DFT results

| Compound | Space group | System | Functional | Remark | Result |
|---|---|---|---|---|---|
| 4H-SiC | - | vanadium-for-Si substitution adjacent to a Cl-for-C substitution, on the quasi-cubic site of C and the quasi-cubic site of Si, net spin 3 μB at charge +1 and 2 μB at charge 0 | HISS | the spin is unsure; a lower electronic state was found; such values missed their lab check | ΔE_rel at q = +1, initial geometry q = 0 0.59 eV; Huang-Rhys parameter for charge state +1, from the relaxed geometry of charge state 0 9.7; effective phonon energy at charge +1, +1/0 configuration coordinate 56 meV; ΔE_rel at q = 0, initial geometry q = +1 0.38 eV; Huang-Rhys parameter for charge state 0, from the relaxed geometry of charge state +1 6.0; effective phonon energy at charge 0, +1/0 configuration coordinate 55 meV |
| cubic InP | F-43m, No. 216 | Pd-for-In substitution, total spin moment of 2 μB in the +1 charge state and 3 μB in the 0 charge state | hybrid DFT (HSE06) | the same atoms are lower as another defect; the spin is unsure; such values missed their lab check | ΔE_rel at q = +1, initial geometry q = 0 0.10 eV; Huang-Rhys parameter for charge state +1, from the relaxed geometry of charge state 0 6.0; effective phonon energy at charge +1, +1/0 configuration coordinate 13 meV; ΔE_rel at q = 0, initial geometry q = +1 0.12 eV; Huang-Rhys parameter for charge state 0, from the relaxed geometry of charge state +1 7.0; effective phonon energy at charge 0, +1/0 configuration coordinate 15 meV |
| C | Fd-3m | W on C's site, net spin 2 μB at charge 0 and 1 μB at charge -1 | HISS | such values missed their lab check | ΔE_rel at q = 0, initial geometry q = -1 0.03 eV; Huang-Rhys parameter for charge state 0, from the relaxed geometry of charge state -1 0.34; effective phonon energy at charge 0, 0/-1 configuration coordinate 83 meV; ΔE_rel at q = -1, initial geometry q = 0 0.03 eV; Huang-Rhys parameter for charge state -1, from the relaxed geometry of charge state 0 0.34; effective phonon energy at charge -1, 0/-1 configuration coordinate 83 meV |
| hexagonal BN | - | H interstitial, total spin moment of 0 μB in the +1 charge state and 1 μB in the 0 charge state | DFT (r2SCAN) | one charge is never the lowest (negative U); such values missed their lab check | ΔE_rel at q = +1, initial geometry q = 0 2.79 eV; Huang-Rhys parameter for charge state +1, from the relaxed geometry of charge state 0 15; effective phonon energy at charge +1, +1/0 configuration coordinate 188 meV; ΔE_rel at q = 0, initial geometry q = +1 1.35 eV; Huang-Rhys parameter for charge state 0, from the relaxed geometry of charge state +1 18; effective phonon energy at charge 0, +1/0 configuration coordinate 69 meV |
| wurtzite AlN | P63mc | vacancy of Al next to a vacancy of N, net spin 1 μB at charge +1 and 0 μB at charge 0, in a metastable form at charge 0 | hybrid DFT (HSE06) | such values missed their lab check | ΔE_rel at q = +1, initial geometry q = 0 0.69 eV; Huang-Rhys parameter for charge state +1, from the relaxed geometry of charge state 0 11; effective phonon energy at charge +1, +1/0 configuration coordinate 55 meV; ΔE_rel at q = 0, initial geometry q = +1 0.81 eV; Huang-Rhys parameter for charge state 0, from the relaxed geometry of charge state +1 12; effective phonon energy at charge 0, +1/0 configuration coordinate 60 meV |
| wurtzite GaN | P63mc, No. 186 | vacant N site adjacent to a Zn-for-Ga substitution, total spin moment of 1 μB in the +1 charge state and 0 μB in the 0 charge state | hybrid DFT (HSE06) | one charge is never the lowest (negative U); such values missed their lab check | ΔE_rel at q = +1, initial geometry q = 0 0.84 eV; Huang-Rhys parameter for charge state +1, from the relaxed geometry of charge state 0 35; effective phonon energy at charge +1, +1/0 configuration coordinate 21 meV; ΔE_rel at q = 0, initial geometry q = +1 0.96 eV; Huang-Rhys parameter for charge state 0, from the relaxed geometry of charge state +1 35; effective phonon energy at charge 0, +1/0 configuration coordinate 24 meV |
| ferroelectric orthorhombic HfO2 | - | C-for-O substitution, O site type: 4 × Hf at mean 2.18 Å, spin polarization 0 μB at q = +6 and 1 μB at q = +5, metastable minimum used for q = +6 | DFT (r2SCAN) | it has rearranged away from the named sites; one charge is never the lowest (negative U); an unsure charge correction; a lower structure may be missing; such values missed their lab check | ΔE_rel at q = +6, initial geometry q = +5 1.91 eV; Huang-Rhys parameter for charge state +6, from the relaxed geometry of charge state +5 46; effective phonon energy at charge +6, +6/+5 configuration coordinate 38 meV; ΔE_rel at q = +5, initial geometry q = +6 1.93 eV; Huang-Rhys parameter for charge state +5, from the relaxed geometry of charge state +6 39; effective phonon energy at charge +5, +6/+5 configuration coordinate 46 meV |
| beta-Si3N4 | P63/m, No. 176 | H interstitial adjacent to a vacant N site, N site type: 3 × Si at mean 1.74 Å, spin polarization 1 μB at q = -1 and 0 μB at q = -2, metastable minimum used for q = -2 | DFT (r2SCAN) | one charge is never the lowest (negative U); such values missed their lab check | ΔE_rel at q = -1, initial geometry q = -2 1.03 eV; Huang-Rhys parameter for charge state -1, from the relaxed geometry of charge state -2 18; effective phonon energy at charge -1, -1/-2 configuration coordinate 50 meV; ΔE_rel at q = -2, initial geometry q = -1 1.08 eV; Huang-Rhys parameter for charge state -2, from the relaxed geometry of charge state -1 18; effective phonon energy at charge -2, -1/-2 configuration coordinate 54 meV |
| rutile SnO2 | P42/mnm | Hg on Sn's site, net spin 1 μB at charge +1 and 2 μB at charge 0 | DFT (r2SCAN) | one charge would lose its carrier to a band; from an extrapolated curve; such values missed their lab check | ΔE_rel at q = +1, initial geometry q = 0 0.64 eV; Huang-Rhys parameter for charge state +1, from the relaxed geometry of charge state 0 13 |
| anatase TiO2 | I41/amd | vacancy of Ti, net spin 1 μB at charge -3 and 0 μB at charge -4 | HISS | one charge is never the lowest (negative U); such values missed their lab check | ΔE_rel at q = -3, initial geometry q = -4 1.66 eV; Huang-Rhys parameter for charge state -3, from the relaxed geometry of charge state -4 35; effective phonon energy at charge -3, -3/-4 configuration coordinate 44 meV; ΔE_rel at q = -4, initial geometry q = -3 1.88 eV; Huang-Rhys parameter for charge state -4, from the relaxed geometry of charge state -3 34; effective phonon energy at charge -4, -3/-4 configuration coordinate 53 meV |
| HfZrO4 | Pc, No. 7 | La-for-Zr substitution, total spin moment of 2 μB in the +1 charge state and 1 μB in the 0 charge state | DFT (r2SCAN) | the same atoms are lower as another defect; one charge would lose its carrier to a band; from an extrapolated curve; such values missed their lab check | ΔE_rel at q = +1, initial geometry q = 0 0.69 eV; Huang-Rhys parameter for charge state +1, from the relaxed geometry of charge state 0 21 |
| sphalerite-type CdTe | - | Re-for-Cd substitution, net magnetization 4 μB (q = +1), 5 μB (q = 0), metastable geometry for q = +1 | hybrid DFT (HSE06) | such values missed their lab check | ΔE_rel at q = +1, initial geometry q = 0 0.31 eV; Huang-Rhys parameter for charge state +1, from the relaxed geometry of charge state 0 40; effective phonon energy at charge +1, +1/0 configuration coordinate 7 meV; ΔE_rel at q = 0, initial geometry q = +1 0.34 eV; Huang-Rhys parameter for charge state 0, from the relaxed geometry of charge state +1 43; effective phonon energy at charge 0, +1/0 configuration coordinate 7 meV |
| β-Ga2O3 | - | vacant O site adjacent to a N-for-O substitution, on O bonded to 3 Ga at 1.91 Å on average and O bonded to 4 Ga at 2.01 Å on average, magnetization 1 μB per cell at charge 0 and 0 μB per cell at charge -1, not the lowest-energy form at charge -1 | hybrid DFT (HSE06) | one charge is never the lowest (negative U); such values missed their lab check | ΔE_rel at q = 0, initial geometry q = -1 1.25 eV; Huang-Rhys parameter for charge state 0, from the relaxed geometry of charge state -1 42; effective phonon energy at charge 0, 0/-1 configuration coordinate 25 meV; ΔE_rel at q = -1, initial geometry q = 0 1.11 eV; Huang-Rhys parameter for charge state -1, from the relaxed geometry of charge state 0 36; effective phonon energy at charge -1, 0/-1 configuration coordinate 25 meV |
| zinc-blende ZnS | F-43m | vanadium (V, which isn't a vacancy) on Zn's site, net spin 2 μB at charge +1 and 3 μB at charge 0 | HISS | such values missed their lab check | ΔE_rel at q = +1, initial geometry q = 0 0.55 eV; Huang-Rhys parameter for charge state +1, from the relaxed geometry of charge state 0 19; effective phonon energy at charge +1, +1/0 configuration coordinate 27 meV; ΔE_rel at q = 0, initial geometry q = +1 0.55 eV; Huang-Rhys parameter for charge state 0, from the relaxed geometry of charge state +1 20; effective phonon energy at charge 0, +1/0 configuration coordinate 26 meV |
| C-type Y2O3 | - | Sn-for-Y substitution, 6-fold O-coordinated Y site, mean distance 2.28 Å, total magnetic moment 0 μB for q = -1 and 1 μB for q = -2 | HISS | one charge is never the lowest (negative U); such values missed their lab check | ΔE_rel at q = -1, initial geometry q = -2 1.57 eV; Huang-Rhys parameter for charge state -1, from the relaxed geometry of charge state -2 56; effective phonon energy at charge -1, -1/-2 configuration coordinate 24 meV; effective phonon energy at charge -2, -1/-2 configuration coordinate 18 meV |
| corundum (Al2O3) | - | W interstitial, net magnetization 0 μB (q = +6), 1 μB (q = +5), metastable geometry for q = +5 | hybrid DFT (HSE06) | the same atoms are lower as another defect; one charge is never the lowest (negative U); an unsure charge correction; such values missed their lab check | ΔE_rel at q = +6, initial geometry q = +5 1.14 eV; Huang-Rhys parameter for charge state +6, from the relaxed geometry of charge state +5 14; effective phonon energy at charge +6, +6/+5 configuration coordinate 74 meV; ΔE_rel at q = +5, initial geometry q = +6 1.17 eV; Huang-Rhys parameter for charge state +5, from the relaxed geometry of charge state +6 14; effective phonon energy at charge +5, +6/+5 configuration coordinate 74 meV |